Computed values

1. amorphous SiO2 with 4.1 OH per nm², methoxo(methyl)bis(methylcyclopentadienyl)hafnium adsorbed on a full inhibitor layer of bis(dimethylamino)dimethylsilane (bound by SiMe2(NMe2)2 + H* → SiC4H12N* + C2H7N; 2.1 per nm²), less one molecule per cell,, 1.45 nm² cell, gas at 10 Pa: transition-state theory on ωB97M-V//r2SCAN+rVV10 (remark: not checked against measurements; one patch of a glass that a learned potential made; the reference layer relaxed to a lower form; the slab has a lower form; with estimated vibrations) log10 of the equilibrium fractional coverage by the intact molecule, ignoring reactions (250 °C) -5.7